Simulation summary

We ran r²SCAN on Zn$_{2}$Ag$_{2}$Sc$_{3}$ (I4/mmm, no. 139) and found that its ΔH$_{f}$ is -0.35 eV/atom.
We ran the study of a defect (r²SCAN, against HSE06's band edges) on H in an interstitial position (H$_{i}$) in stannite-type HgCu$_{2}$GeS$_{4}$ and found that its formation energy of the defect with the Fermi level at mid-gap, under growth conditions that favour it is 1.35 eV.
We ran r²SCAN on Ta$_{4}$MgC$_{5}$ (I4/m, no. 87) and found that its atomic volume is 11.1 Å³/atom.
We ran HSE on germanium disulfide (GeS$_{2}$) (I$\bar{4}$2d, no. 122) and found that its calculated direct gap E$_{g}$^dir is 4.09 eV, its calculated electronic band gap E$_{g}$ with SOC included is 4.08 eV, its D$_{calc}$ is 0.89 g/cm^3 and its E$_{hull}$ (compound itself excluded from the hull) is 18 meV/atom. Experiment gives GeS2 (phase not stated) a band gap of 3.4 eV and a density of 3.01 g/cm³.